Simulation summary

ScZr5P6 (C2/m, No. 12) / r2SCAN (remark: metallic, and in good metals electrons carry most of the heat) / bulk-to-shear modulus ratio 1.66 / longitudinal wave speed c_L 6.89 km s⁻¹ / transverse acoustic velocity 3.98 km s⁻¹ / average acoustic velocity 4.42 km s⁻¹ / T_Debye 498 K / lower limit of lattice thermal conductivity 1.2 W/(m·K)
Sc3WRu4 (R-3m, No. 166) / r2SCAN (remark: metallic, and in good metals electrons carry most of the heat) / bulk-to-shear modulus ratio 1.98 / longitudinal wave speed c_L 5.83 km s⁻¹ / transverse acoustic velocity 3.20 km s⁻¹ / average acoustic velocity 3.57 km s⁻¹ / T_Debye 423 K / lower limit of lattice thermal conductivity 1.1 W/(m·K)